Simulation summary

compound	case	method	remark	energy at the top of the minimum-energy path relative to the unreacted neutral site and isolated HF [eV]
regular Al-O bond near the interface of an amorphous Al2O3 film on monolayer MoS2	2.1 Å into the amorphous Al2O3 from interface 1, total charge 0, reaction: among the atoms of Al-O + HF, a step that breaks Al-O, Al-O, Al-O and O-H and forms Al-O, Al-O and O-H	RPBE	one path at one site in one model; a more direct path may be much lower; may include a change elsewhere in the stack; not checked against measurements	1.21
O vacancy near the HfO2/SiO2/Si0.5Ge0.5(001) interface (Si0.5Ge0.5 strained to Si)	0.3 Å into the Si0.5Ge0.5 from interface 1, the upper (001) face of Si0.5Ge0.5 against SiO2, total charge 0, reaction: Si-Si + HF → Si-F + H-Si	r2SCAN+rVV10	one path at one site in one model; an end point may not be fully relaxed; more than one step, with one saddle converged; not checked against measurements	1.11